At the MACE-MPA-0 (machine-learned potential) level, ordered CsSr₀.₅Ca₀.₅IBr₂ (I4/mmm, #139) (on the lattice of Cs2SrMnI2Br4) shows a min. optical phonon freq. at Γ (imag. as negative) of -40.91 cm-1.
According to PET-MAD-S 1.6 (machine-learned potential), BaCdF₄ (Cmcm, #63) has a formation energy of -3.29 eV/atom.
At the r2SCAN+rVV10 level, ordered Ge₀.₂₅Sn₀.₆₂₅Si₀.₁₂₅ (Cmm2, #35) (remark: doubtful: it includes the strain energy of another functional's geometry) shows a formation energy of 0.18 eV/atom.
At the GLLB-SC level, Ba₂MgS₂Br₂ (I4/mmm, #139) shows a harmonic mean of the directional hole effective masses of 0.889 m_e.
At the DFT (LDA) level, ordered CdS₀.₇₅Se₀.₂₅ (I4/mmm, #139) (+1% uniaxial strain along [100]) shows an average DOS within approximately ±0.2 eV of the Fermi level of 0.230 states/eV per atom.
According to DFT-r2SCAN, ordered BaGaAlSe₂.₅S₁.₅ (P1, #1) has a harmonic mean of the directional hole effective masses of 0.711 m_e, a largest normal-mode wavenumber at the simulation cell's Brillouin-zone center of 455.9 cm-1 and a BaGaAlS₄–BaGaAlSe₄ mixing energy (P4/nbm endmembers as reference) of 5.529 meV/atom.
According to HSE12, CdPb₃S₄ (R3m, #160) (at 0.5 GPa) has a theoretical E_gap of 1.69 eV.
According to BEEF-vdW, Cr₂MoSi (Ama2, #40) has a formation energy of -0.27 eV/atom.